| Formula | Space group | System | Theory | Remark | Result | experiment |
|---|---|---|---|---|---|---|
| Cd2 Si1 | Fm-3m, cubic | - | LDA | - | energy of formation 0.21 eV/atom | - |
| ordered GaSb0.5As0.5 | Cm, monoclinic | - | HSE06 | - | energy of mixing from GaSb and GaAs in the R-3m structure 9.934 meV/atom | - |
| Ag1 Ca1 Ge2 Mn1 | F222, orthorhombic | - | r2SCAN | - | density 5.833 g/cm³; mean distance to the nearest neighbour 2.676 Å; mean distance from Ag to its 4 nearest neighbours 2.602 Å; mean distance from Mn to its 4 nearest neighbours 2.602 Å | - |
| Ag1 K2 Na1 O2 | I4/mmm, tetragonal | - | r2SCAN | - | computed smallest direct gap 1.687 eV | - |
| A15 tungsten | - | +1.5% biaxial strain in the (001) plane, other dimensions held | HSE06 | - | computed band gap 0.00 eV | unstrained W (β, Pm-3n): band gap 0 eV (a metal, no gap) |
| Au2 In2 Sb1 | P-3m1, trigonal | - | HSE06 | without LO-TO splitting | top optical phonon 133 cm-1 | - |
| Fe1 Ru1 Ta1 Zn1 | F-43m, cubic | - | r2SCAN | without LO-TO splitting | top optical phonon 225 cm-1 | - |
| C2 Sc1 | P6/mmm, hexagonal | - | r2SCAN | - | density of states within about 0.2 eV of the Fermi level 0.332 states/eV per atom; mean Fermi velocity 6.683 10⁵ m/s | - |
| Ge1 Ir2 Zn1 | P4/mmm, tetragonal | - | r2SCAN | - | volume 13.8 Å³/atom | - |
| ordered Al0.25In0.75Te | I422, tetragonal | - | PET-OMat-S (machine-learned potential) | doubtful: the cell and its end members may not have kept one structure | energy of mixing from InTe and AlTe in the I4/mcm structure 92.63 meV/atom | - |
| Ba1 Ni3 | R-3m, rhombohedral | - | PET-OMat-S (machine-learned potential) | - | lowest optical phonon at the zone centre (negative if imaginary) 50.46 cm⁻¹ | - |
| ZrPdGe | P63mc | - | PBEsol | - | phonon-limited resistivity at 300 K 54.3 μΩ cm | - |